Calculated properties

Compound & Space group & System & Method & Remark & Result \\
\hline
alpha-Al2O3 & R-3c & Y on Al's site next to Zn on Al's site, charge +2, spin 3/2, about C1 symmetry, nucleus: O with 4 Al at 1.88 to 2.04 Å, 2.45 Å from the atom with the most spin & HSE & the ground state is unsure & ¹⁷O isotropic hyperfine coupling constant -7.34 MHz; A_dip(¹⁷O) (A∥ = A_iso + 2A_dip) -8.55 MHz; nuclear quadrupole coupling constant of ¹⁷O -1.20 MHz; ηQ 0.77; integrated spin magnetization in the atom's Voronoi volume 0.147 electrons; s contribution to the site's PAW-sphere spin magnetisation 0.004 electrons \\
HfSiO4 & I41/amd & Co on Hf's site, charge -3, spin 1, about C2v symmetry, nucleus: O with 1 Si at 1.63 Å and 2 Hf at 2.05 to 2.38 Å, 4.57 Å from the atom with the most spin, mean of 2 alike & PBEsol on HSE06 geometries & - & ¹⁷O isotropic hyperfine coupling constant -1.98 MHz; A_dip(¹⁷O) (A∥ = A_iso + 2A_dip) -0.24 MHz; nuclear quadrupole coupling constant of ¹⁷O -2.63 MHz; integrated spin magnetization in the atom's Voronoi volume 0.002 electrons \\
α-quartz silicon(IV) oxide & - & complex formed by an Al dopant on a Si site and the Li interstitial, charge +1, spin 1/2, about C1 symmetry, nucleus: O with 2 Si at 1.60 to 1.64 Å, 2.52 Å from the atom with the most spin & PBEsol on HSE06 geometries & HSE06, which gave the structure, may spread the hole too far & ¹⁷O isotropic hyperfine coupling constant -7.63 MHz; A_dip(¹⁷O) (A∥ = A_iso + 2A_dip) -16.9 MHz; nuclear quadrupole coupling constant of ¹⁷O -4.25 MHz; integrated spin magnetization in the atom's Voronoi volume 0.102 electrons \\
hafnium zirconate & Pc & complex formed by an Al dopant on a Hf site and a Ga dopant on a Hf site, polar orthorhombic phase, Hf and Zr in alternate (001) planes, charge -1, spin 1/2, about C1 symmetry, nucleus: O with 1 Al at 1.85 Å and 1 Zr at 2.22 Å, with the most spin & DD-PBE0 on HSE06 geometries & this charge is never the stable one & ¹⁷O isotropic hyperfine coupling constant -43.7 MHz; A_dip(¹⁷O) (A∥ = A_iso + 2A_dip) -110 MHz; nuclear quadrupole coupling constant of ¹⁷O -11.7 MHz; integrated spin magnetization in the atom's Voronoi volume 0.709 electrons \\
monoclinic HfO2 & P21/c & Se on O's site, charge +1, spin 1/2, on the O site with 3 Hf at a mean 2.08 Å, about C1 symmetry, nucleus: O with 3 Hf at 2.08 to 2.19 Å, 2.55 Å from the atom with the most spin & r2SCAN on HSE06 geometries & this charge is never the stable one; in a test radical the isotropic part was over 25% off the all-electron value & ¹⁷O isotropic hyperfine coupling constant -15.1 MHz; A_dip(¹⁷O) (A∥ = A_iso + 2A_dip) -8.91 MHz \\
bixbyite yttrium sesquioxide & - & complex formed by a N dopant on an O site and a N dopant on an O site, charge +2, spin 1, about C2 symmetry, nucleus: O with 4 Y at 2.17 to 2.36 Å, 4.66 Å from the atom with the most spin, mean of 2 alike & DD-PBE0 on HSE06 geometries & - & ¹⁷O isotropic hyperfine coupling constant -1.08 MHz; A_dip(¹⁷O) (A∥ = A_iso + 2A_dip) -0.38 MHz; nuclear quadrupole coupling constant of ¹⁷O -0.79 MHz; integrated spin magnetization in the atom's Voronoi volume 0.004 electrons \\
hexagonal La2O3 & P-3m1 & Hf on La's site next to interstitial O, charge +2, spin 1/2, about C1 symmetry, nucleus: O with 1 O at 1.44 Å, 1 Hf at 2.27 Å and 3 La at 2.46 to 3.14 Å, part of the defect, 4.08 Å from the atom with the most spin & DD-PBE0 on HSE06 geometries & - & ¹⁷O isotropic hyperfine coupling constant -0.22 MHz; A_dip(¹⁷O) (A∥ = A_iso + 2A_dip) -0.71 MHz; nuclear quadrupole coupling constant of ¹⁷O -17.6 MHz; integrated spin magnetization in the atom's Voronoi volume 0.003 electrons \\
monoclinic zirconium(IV) oxide & P2_1/c & complex formed by a Cl dopant on an O site and a Nb dopant on a Zr site, charge +1, spin 1/2, on the O site with 3 Zr at a mean 2.09 Å, about C1 symmetry, nucleus: O with 2 Zr at 2.08 to 2.10 Å and 1 Nb at 2.11 Å, 2.11 Å from the atom with the most spin & HSE & - & ¹⁷O isotropic hyperfine coupling constant 0.97 MHz; A_dip(¹⁷O) (A∥ = A_iso + 2A_dip) -5.30 MHz; nuclear quadrupole coupling constant of ¹⁷O -2.50 MHz; ηQ 0.69; integrated spin magnetization in the atom's Voronoi volume 0.044 electrons; atomic p spin population ρp (PAW sphere) 0.014 electrons \\
beta-gallium sesquioxide & - & complex formed by a Zn dopant on a Ga site and the O vacancy, charge 0, spin 1/2, on the O site with 3 Ga at a mean 1.91 Å and the Ga site with 6 O at a mean 2.00 Å, about C1 symmetry, nucleus: O with 3 Ga at 1.84 to 1.95 Å, 1.85 Å from the atom with the most spin & PBEsol on HSE06 geometries & this charge is never the stable one & ¹⁷O isotropic hyperfine coupling constant -47.0 MHz; A_dip(¹⁷O) (A∥ = A_iso + 2A_dip) -9.24 MHz; nuclear quadrupole coupling constant of ¹⁷O 6.61 MHz; integrated spin magnetization in the atom's Voronoi volume 0.061 electrons \\
cubic magnesium monoxide & Fm-3m & S dopant on an O site, charge +1, spin 1/2, about D2h symmetry, nucleus: O with 6 Mg at 2.11 to 2.18 Å, 2.92 Å from the atom with the most spin, mean of 2 alike & PBEsol on HSE06 geometries & - & ¹⁷O isotropic hyperfine coupling constant -10.6 MHz; A_dip(¹⁷O) (A∥ = A_iso + 2A_dip) -19.1 MHz; nuclear quadrupole coupling constant of ¹⁷O -1.83 MHz; integrated spin magnetization in the atom's Voronoi volume 0.123 electrons \\
zircon (ZrSiO4) & - & Y dopant on a Zr site, charge 0, spin 1/2, about C1 symmetry, nucleus: O with 1 Si at 1.66 Å and 2 Zr at 2.13 to 2.83 Å, with the most spin & r2SCAN on HSE06 geometries & the defect's images may have set the spin's place; in a test radical the isotropic part was over 25% off the all-electron value & ¹⁷O isotropic hyperfine coupling constant -74.8 MHz; A_dip(¹⁷O) (A∥ = A_iso + 2A_dip) -77.7 MHz \\
wurtzite zinc monoxide & P6_3mc & complex formed by an Ag dopant on a Zn site and a N dopant on an O site, charge +3, spin 1/2, about Cs symmetry, nucleus: O with 3 Zn at 1.93 to 2.02 Å and 1 Ag at 2.00 Å, 3.11 Å from the atom with the most spin, mean of 2 alike & HSE & - & ¹⁷O isotropic hyperfine coupling constant 2.82 MHz; A_dip(¹⁷O) (A∥ = A_iso + 2A_dip) 7.47 MHz; nuclear quadrupole coupling constant of ¹⁷O -2.66 MHz; ηQ 0.08; integrated spin magnetization in the atom's Voronoi volume -0.045 electrons; s contribution to the site's PAW-sphere spin magnetisation -0.001 electrons \\
bixbyite In2O3 & Ia-3 & Tc on In's site, charge +3, spin 1/2, on the In site with 6 O at a mean 2.19 Å, about C2 symmetry, nucleus: O with 1 Tc at 1.78 Å and 1 In at 2.40 Å, 1.78 Å from the atom with the most spin, mean of 2 alike & PBEsol on HSE06 geometries & - & ¹⁷O isotropic hyperfine coupling constant 0.14 MHz; A_dip(¹⁷O) (A∥ = A_iso + 2A_dip) -4.19 MHz; integrated spin magnetization in the atom's Voronoi volume 0.006 electrons \\
alpha-quartz GeO2 & P3121 & Al on Ge's site next to N on O's site, charge +1, spin 1/2, about C1 symmetry, nucleus: O with 2 Ge at 1.72 to 1.75 Å, 3.0 Å from the atom with the most spin & r2SCAN on HSE06 geometries & in a test radical the isotropic part was over 25% off the all-electron value & ¹⁷O isotropic hyperfine coupling constant -4.47 MHz; A_dip(¹⁷O) (A∥ = A_iso + 2A_dip) -2.89 MHz \\
rutile titanium(IV) oxide & - & vanadium dopant on a Ti site, charge -1, spin 1, about D2h symmetry, nucleus: O with 2 Ti at 1.89 to 1.92 Å and 1 V at 2.01 Å, 2.01 Å from the atom with the most spin, mean of 4 alike & HSE & - & ¹⁷O isotropic hyperfine coupling constant 3.22 MHz; A_dip(¹⁷O) (A∥ = A_iso + 2A_dip) -0.94 MHz; nuclear quadrupole coupling constant of ¹⁷O 1.67 MHz; ηQ 0.85; integrated spin magnetization in the atom's Voronoi volume 0.019 electrons; s contribution to the site's PAW-sphere spin magnetisation -0.001 electrons \\
orthorhombic disilicon dinitride oxide & Cmc2_1 & complex formed by an Al dopant on a Si site and an O-on-N antisite, charge +1, spin 1/2, about C1 symmetry, nucleus: O with 2 Si at 1.73 Å and 1 Al at 1.85 Å, part of the defect, 2.89 Å from the atom with the most spin & PBEsol on HSE06 geometries & - & ¹⁷O isotropic hyperfine coupling constant 1.02 MHz; A_dip(¹⁷O) (A∥ = A_iso + 2A_dip) -0.17 MHz; nuclear quadrupole coupling constant of ¹⁷O 4.96 MHz; integrated spin magnetization in the atom's Voronoi volume -0.001 electrons \\
antiferrodistortive strontium titanium trioxide & - & complex formed by a Na dopant on a Sr site and a Na dopant on a Sr site, charge -1, spin 1/2, about C1 symmetry, nucleus: O with 2 Ti at 1.90 to 1.98 Å and 2 Sr at 2.69 to 2.73 Å, 2.72 Å from the atom with the most spin, mean of 2 alike & DD-PBE0 on HSE06 geometries & this charge is never the stable one; some of the distortion may be the host's own & ¹⁷O isotropic hyperfine coupling constant -7.34 MHz; A_dip(¹⁷O) (A∥ = A_iso + 2A_dip) -10.1 MHz; integrated spin magnetization in the atom's Voronoi volume 0.059 electrons \\